Computed values

## MgSc<sub>4</sub>Se<sub>5</sub> in I4/m, tetragonal
r2SCAN results
450 nm reflectance: 8 %
550 nm reflectance: 18 %
633 nm reflectance: 53 %
650 nm reflectance: 56 %

## LaYCu<sub>4</sub>Sn<sub>4</sub> in P4mm, tetragonal
r2SCAN results
450 nm reflectance: 53 %
550 nm reflectance: 54 %
633 nm reflectance: 55 %
650 nm reflectance: 55 %

## Ni<sub>2</sub>SbTe<sub>2</sub> in P6<sub>3</sub>/mmc, hexagonal
r2SCAN+rVV10 results
450 nm reflectance: 58 %
550 nm reflectance: 56 %
633 nm reflectance: 59 %
650 nm reflectance: 59 %

## Hf<sub>4</sub>GaC<sub>2</sub>As in P-6m2, hexagonal
r2SCAN results
450 nm reflectance: 40 %
550 nm reflectance: 43 %
633 nm reflectance: 50 %
650 nm reflectance: 52 %

## SrCa<sub>2</sub>YPt in P4/mmm, tetragonal
r2SCAN results
450 nm reflectance: 55 %
550 nm reflectance: 59 %
633 nm reflectance: 58 %
650 nm reflectance: 57 %

## Cr2NiRh2 in C2/m
r2SCAN results
450 nm reflectance: 67 %
550 nm reflectance: 70 %
633 nm reflectance: 70 %
650 nm reflectance: 71 %

## NbV in Pm-3m
r2SCAN results
450 nm reflectance: 57 %
550 nm reflectance: 57 %
633 nm reflectance: 55 %
650 nm reflectance: 56 %

## Au<sub>4</sub>Bi in Imma, orthorhombic
r2SCAN results
450 nm reflectance: 61 %
550 nm reflectance: 63 %
633 nm reflectance: 65 %
650 nm reflectance: 65 %